DFT results

Within SCAN+rVV10, nickel-site iron (next to 2 Co, 8 Ni and 2 Pd) in Co7 Ni5 Pd4 (Pmm2, no. 25) (20% Fe) is found to have a N(E) within ~0.4 eV of E_F of 0.840 states/eV per atom, a spin polarisation of the electronic states near the Fermi level of -68.00 %, a net spin magnetisation per cell of 20.29 Bohr magnetons and a maximum atom-resolved spin moment of 3.003 Bohr magnetons.
Within hybrid DFT (HSE06), Ge3 La2 Pd2 Si1 (Amm2, no. 38) is found to have a N(E) within ~0.4 eV of E_F of 0.334 states/eV per atom and an alloy formation enthalpy from the Cmcm parent compounds LaPdGe2 and LaPdSi2 of 14.10 meV atom⁻¹.
A neutral carbon antisite on the silicon site (site 1 of 3) in C6 Hf2 Si3 W1 (P3m1, no. 156) (36-atom cell) was studied in TASK, where its N(E) within ~0.4 eV of E_F equals 0.156 states/eV per atom.
Within vdW-DF2, gallium-site mercury (11-fold site) in Co2 Ga3 (P-3m1, no. 164) (16.7% Hg) is found to have a N(E) within ~0.4 eV of E_F of 0.862 states/eV per atom.
Within optB88-vdW, Fe4AlSi3 (P4/mmm) is found to have a N(E) within ~0.4 eV of E_F of 0.504 states/eV per atom.
A neutral palladium-site vacancy in In3 Mg1 Pd3 (R-3m, no. 166) (28-atom cell) was studied in DFT (PBEsol), where its N(E) within ~0.4 eV of E_F equals 0.394 states/eV per atom.
Neutral hydrogen in an interstitial position in Ag1 Ga2 Sc2 (P4/mbm, no. 127) (30-atom cell) was studied in r2SCAN+D3(BJ), where its N(E) within ~0.4 eV of E_F equals 0.531 states/eV per atom.
Within DFT (PBEsol), Cd substituting for Mg in CaMg2Y3 (P4/mmm) (1 in 8) is found to have a N(E) within ~0.4 eV of E_F of 1.170 states/eV per atom.
Within DFT (r2SCAN), AgAl4 (I4/m) is found to have a N(E) within ~0.4 eV of E_F of 0.349 states/eV per atom.
Ga1 Hf4 Pd1 (P4/mcc, no. 124) was studied in r2SCAN+SOC, where its N(E) within ~0.4 eV of E_F equals 0.964 states/eV per atom.
Within HISS, a neutral germanium-site vacancy (site 2 of 15) in C1 Ge15 (P1, no. 1) (32-atom cell) is found to have a N(E) within ~0.4 eV of E_F of 0.136 states/eV per atom.
Within DFT (PBEsol), B3AlSb3As (Pmm2) is found to have a N(E) within ~0.4 eV of E_F of 0.094 states/eV per atom.